SOGGA gives rhombohedral Ta-V-Mn compound Ta2V3Mn in R-3m, no. 166 a DOS near E_F (about ±0.2 eV) of 0.455 states/eV per atom.
DFT (r2SCAN) predicts that cubic Ni-Zn compound Ni3Zn in Pm-3m, no. 221 has a DOS near E_F (about ±0.2 eV) of 0.669 states/eV per atom, a mean Fermi speed of 3.443 10⁵ m/s, a spin polarization around the Fermi energy of -59.53 % and a maximum spin magnetic moment on a single atom of 0.524 μ_B.
AM05 gives rhombohedral gallium antimonide (GaSb) in R-3m, no. 166 a DOS near E_F (about ±0.2 eV) of 0.038 states/eV per atom.
DFT (PBEsol) gives tetragonal molybdenum cobalt silicide (Mo4CoSi) in I422, no. 97 a DOS near E_F (about ±0.2 eV) of 0.980 states/eV per atom, an isotropic shear modulus μ (Hill approximation) of 113.0 GPa, a polycrystalline Young's modulus (Hill) of 297.8 GPa, a C11 of 411.4 GPa, a C12 of 202.0 GPa and a C13 of 213.1 GPa.